When an O atom (bonded to 3 In and 1 Zn at 2.03 to 2.27 Å) in amorphous In-Ga-Zn-O (In:Ga:Zn = 2:1:1) (quenched sample no. 6, free of defects) is calculated with r2SCAN with semicore states (remark: such values missed their lab check; a learned potential made the glass), the ¹⁷O quadrupolar coupling constant C_Q is -3.38 MHz. When an O atom (bonded to 1 In and 2 Ga; 3.90 Å from the defect) at interstitial H (charge -1; as H on metal; nearest metals In at 1.7 Å, Zn at 2.8 Å, Ga at 3.6 Å and Ga at 3.8 Å) in low-density amorphous InGaZnO₄ (4.75 g/cm³) is calculated with HSE06 on r2SCAN geometries (remark: such values missed their lab check; a learned potential made the glass; usually not the lowest form at this charge), the ¹⁷O quadrupolar coupling constant C_Q is 5.64 MHz. When an O atom (bonded to 3 In at 2.04 to 2.15 Å) in amorphous In-Ga-Zn-O (In:Ga:Zn = 10:1:1) (quenched sample no. 2, free of defects) is calculated with LAK on r2SCAN geometries (remark: such values missed their lab check; a learned potential made the glass), the ¹⁷O quadrupolar coupling constant C_Q is 3.42 MHz. When an O atom (bonded to 3 Zn at 1.86 to 1.88 Å) in amorphous In-Ga-Zn-O (In:Ga:Zn = 1:1:4) (quenched sample no. 2, free of defects) is calculated with LAK on r2SCAN geometries (remark: such values missed their lab check; a learned potential made the glass), the ¹⁷O quadrupolar coupling constant C_Q is 4.22 MHz. When an O atom (bonded to 1 In and 2 Zn; 3.97 Å from the defect) at interstitial H (charge +1; as a hydroxyl; nearest metals Zn at 2.4 Å, Zn at 2.6 Å, Zn at 2.9 Å, In at 2.9 Å and In at 3.4 Å) in amorphous In-Ga-Zn oxide (In:Ga:Zn = 1:1:2) is calculated with HSE06 on r2SCAN geometries (remark: such values missed their lab check; a learned potential made the glass), the ¹⁷O quadrupolar coupling constant C_Q is 5.13 MHz. When an O atom (bonded to 3 Ga; 3.66 Å from the defect) at interstitial H (charge -1; as a hydroxyl; nearest metals Ga at 2.5 Å, Zn at 2.5 Å, Ga at 2.6 Å, In at 3.0 Å and Zn at 3.4 Å) in amorphous In-Ga-Zn-O (In:Ga:Zn = 1:3:2) is calculated with LAK on r2SCAN geometries (remark: such values missed their lab check; a learned potential made the glass; metals trap two of the electrons, and in HSE06 such forms are almost never as stable as charge +1), the ¹⁷O quadrupolar coupling constant C_Q is 4.96 MHz. We ran DFT (r2SCAN) on an O atom (bonded to 3 Ga; to 1 In and 3 Ga without the defect; 3.71 Å from the defect) at an O vacancy (charge +2; the missing O was bonded to 1 In and 2 Ga; nearest metals In at 1.9 Å, Ga at 2.0 Å, Ga at 2.1 Å, In at 3.3 Å and In at 3.4 Å) in amorphous oxide of In and Ga in the atomic ratio 1:2 (remark: such values missed their lab check; a learned potential made the glass; includes a lasting rearrangement of the glass) and found that its ¹⁷O quadrupolar coupling constant C_Q is 6.53 MHz and its asymmetry parameter of the nuclear quadrupole interaction is 0.45. When an O atom (bonded to 4 Ga; 2.77 Å from the defect) at an O vacancy holding one H (charge -1; as H on metal; the missing O was bonded to 3 Ga; nearest metals Ga at 1.6 Å, Ga at 1.6 Å, Ga at 2.1 Å, Ga at 3.3 Å and Ga at 3.4 Å) in amorphous Ga₂O₃ (a-Ga₂O₃) is calculated with DFT (r2SCAN) (remark: such values missed their lab check; a learned potential made the glass; metals trap two of the electrons, and in HSE06 such forms are almost never as stable as charge +1), the ¹⁷O quadrupolar coupling constant C_Q is -3.06 MHz and the asymmetry parameter of the nuclear quadrupole interaction is 0.10. When an O atom (bonded to 4 In; 4.00 Å from the defect) at an O vacancy (charge 0; the missing O was bonded to 1 In and 2 Ga; nearest metals Ga at 1.5 Å, In at 1.9 Å, Ga at 2.4 Å, Ga at 2.7 Å and Ga at 3.5 Å) in amorphous In-Ga oxide (In:Ga = 3:1) is calculated with LAK on r2SCAN geometries (remark: such values missed their lab check; a learned potential made the glass; the sign means little, as η is near 1), the ¹⁷O quadrupolar coupling constant C_Q is -1.47 MHz. We ran DFT (r2SCAN) on an O atom (bonded to 3 Ga; 2.86 Å from the defect) (the higher in coupling of 2 such) at interstitial H (charge +1; as a hydroxyl; nearest metals Ga at 2.4 Å, Ga at 2.6 Å, Ga at 2.6 Å, Ga at 2.8 Å and Ga at 3.4 Å) in amorphous Ga-Zn oxide (Ga:Zn = 5:1) (remark: such values missed their lab check; a learned potential made the glass; includes a lasting rearrangement of the glass) and found that its ¹⁷O quadrupolar coupling constant C_Q is 6.28 MHz and its asymmetry parameter of the nuclear quadrupole interaction is 0.29. We ran HSE06 on r2SCAN geometries on an O atom (bonded to 2 Ga and 2 Zn; to 1 Ga and 2 Zn without the defect; 2.74 Å from the defect) at interstitial H (charge -1; as H on metal; nearest metals Zn at 1.6 Å, Zn at 1.7 Å, Zn at 2.7 Å, Zn at 3.0 Å and Zn at 3.0 Å) in amorphous In-Ga-Zn-O (In:Ga:Zn = 1:3:6) (remark: such values missed their lab check; a learned potential made the glass; usually not the lowest form at this charge) and found that its ¹⁷O quadrupolar coupling constant C_Q is -3.07 MHz. We ran LAK on r2SCAN geometries on an O atom (bonded to 1 In and 2 Ga at 1.87 to 2.07 Å) in amorphous oxide of In and Ga in the atomic ratio 1:1 (quenched sample no. 3, free of defects) (remark: such values missed their lab check; a learned potential made the glass) and found that its ¹⁷O quadrupolar coupling constant C_Q is 4.71 MHz. We ran LAK on r2SCAN geometries on an O atom (neighbours In at 2.03 Å (which has 5 O), In at 2.07 Å (6 O), In at 2.14 Å (6 O); 3.11 Å from the defect) at an O vacancy holding one H (charge +1; as H on metal; the missing O was bonded to 3 In and 1 Zn; nearest metals In at 2.0 Å, In at 2.3 Å, In at 2.5 Å, Zn at 2.6 Å and Zn at 2.6 Å) in amorphous oxide of In and Zn in the atomic ratio 1:1 (remark: such values missed their lab check; a learned potential made the glass) and found that its ¹⁷O quadrupolar coupling constant C_Q is 4.88 MHz and its asymmetry parameter of the nuclear quadrupole interaction is 0.59. We ran HSE06 on r2SCAN geometries on an O atom (bonded to 1 In and 2 Ga at 1.85 to 2.19 Å) in amorphous In-Ga-Zn-O (In:Ga:Zn = 4:2:3) (quenched sample no. 5, free of defects) (remark: such values missed their lab check; a learned potential made the glass) and found that its ¹⁷O quadrupolar coupling constant C_Q is 4.95 MHz. When an O atom (bonded to 2 In and 2 Zn; 3.91 Å from the defect) at interstitial H (charge -1; as a hydroxyl; nearest metals Zn at 2.4 Å, Ga at 2.5 Å, In at 2.7 Å, In at 2.7 Å and In at 2.7 Å) in amorphous In-Ga-Zn-O (In:Ga:Zn = 2:1:3) is calculated with LAK on r2SCAN geometries (remark: such values missed their lab check; a learned potential made the glass; metals trap two of the electrons, and in HSE06 such forms are almost never as stable as charge +1; includes a lasting rearrangement of the glass; the sign means little, as η is near 1), the ¹⁷O quadrupolar coupling constant C_Q is -2.73 MHz. We ran DFT (r2SCAN) on an O atom (bonded to 1 In and 3 Zn; 3.12 Å from the defect) at an O vacancy (charge 0; the missing O was bonded to 1 In and 3 Zn; nearest metals In at 1.7 Å, Zn at 1.8 Å, Zn at 1.9 Å, Zn at 2.3 Å and Zn at 3.4 Å) in amorphous oxide of In and Zn in the atomic ratio 1:3 (remark: such values missed their lab check; a learned potential made the glass; the sign means little, as η is near 1) and found that its ¹⁷O quadrupolar coupling constant C_Q is 1.56 MHz and its asymmetry parameter of the nuclear quadrupole interaction is 0.91. When an O atom (bonded to 3 Ga at 1.85 to 1.93 Å) in amorphous In-Ga-Zn-O (In:Ga:Zn = 1:4:1) (quenched sample no. 2, free of defects) is calculated with DFT (r2SCAN) (remark: such values missed their lab check; a learned potential made the glass), the ¹⁷O quadrupolar coupling constant C_Q is 4.35 MHz and the asymmetry parameter of the nuclear quadrupole interaction is 0.36. We ran DFT (r2SCAN) on an O atom (bonded to 3 In; 2.77 Å from the defect) at an O vacancy (charge +2; the missing O was bonded to 3 In; nearest metals In at 2.0 Å, In at 2.3 Å, In at 2.7 Å, In at 3.2 Å and In at 3.3 Å) in amorphous oxide of In and Zn in the atomic ratio 5:1 (remark: such values missed their lab check; a learned potential made the glass) and found that its ¹⁷O quadrupolar coupling constant C_Q is 4.07 MHz and its asymmetry parameter of the nuclear quadrupole interaction is 0.53. When an O atom (bonded to 3 In; 3.79 Å from the defect) at an O vacancy holding one H (charge -1; as H on metal; the missing O was bonded to 3 In; nearest metals In at 2.1 Å, In at 2.4 Å, In at 2.5 Å, In at 3.2 Å and In at 3.6 Å) in amorphous In₂O₃ (a-In₂O₃) is calculated with HSE06 on r2SCAN geometries (remark: such values missed their lab check; a learned potential made the glass; it may ionize in a larger cell; metals trap two of the electrons, and in HSE06 such forms are almost never as stable as charge +1; includes a lasting rearrangement of the glass), the ¹⁷O quadrupolar coupling constant C_Q is 5.72 MHz. We ran DFT (r2SCAN) on an O atom (bonded to 3 In and 1 Zn; 3.25 Å from the defect) at interstitial H (charge +1; as a hydroxyl; nearest metals In at 2.6 Å, In at 2.7 Å, Zn at 2.7 Å, Zn at 2.8 Å and Zn at 3.0 Å) in amorphous In-Ga-Zn oxide (In:Ga:Zn = 2:1:2) (remark: such values missed their lab check; a learned potential made the glass) and found that its ¹⁷O quadrupolar coupling constant C_Q is 3.05 MHz and its asymmetry parameter of the nuclear quadrupole interaction is 0.28. We ran DFT (r2SCAN) on an O atom (bonded to 1 In, 1 Ga and 2 Zn at 1.96 to 2.17 Å) in amorphous In-Ga-Zn oxide (In:Ga:Zn = 1:2:1) (defect-free, quenched sample 1) (remark: such values missed their lab check; a learned potential made the glass) and found that its ¹⁷O quadrupolar coupling constant C_Q is 3.63 MHz and its asymmetry parameter of the nuclear quadrupole interaction is 0.79. When an O atom (bonded to 2 In and 1 Ga at 1.90 to 2.16 Å) in amorphous In-Ga-Zn-O (In:Ga:Zn = 5:1:6) (quenched sample no. 4, free of defects) is calculated with LAK on r2SCAN geometries (remark: such values missed their lab check; a learned potential made the glass), the ¹⁷O quadrupolar coupling constant C_Q is 3.64 MHz. We ran r2SCAN with semicore states on an O atom (bonded to 2 In and 1 Ga at 1.85 to 2.25 Å) in amorphous In-Ga-Zn-O (In:Ga:Zn = 3:2:1) (quenched sample no. 1, free of defects) (remark: such values missed their lab check; a learned potential made the glass) and found that its ¹⁷O quadrupolar coupling constant C_Q is 5.09 MHz. When an O atom (bonded to 1 In and 2 Ga at 1.87 to 2.33 Å) in amorphous In-Ga-Zn-O (In:Ga:Zn = 2:2:1) (quenched sample no. 3, free of defects) is calculated with HSE06 on r2SCAN geometries (remark: such values missed their lab check; a learned potential made the glass), the ¹⁷O quadrupolar coupling constant C_Q is 3.92 MHz.